Computed values

Formula; Case; Functional; Remark; Adsorption energy before reaction (negative if bound) [eV]
hydroxylated (101) face of α-cristobalite (SiO₂) bearing 4.9 Q³ silanols per nm²; "etch step (*O)3Zr(OH) + HCl(g) → (*O)3ZrCl + H2O(g) (HCl replacing OH; Zr in place of the reacting Si atom), 1.63 nm² surface cell"; RPBE//r²SCAN+rVV10; "not checked against measurements; a lower adsorbed state, with the proton already passed, may exist"; -0.18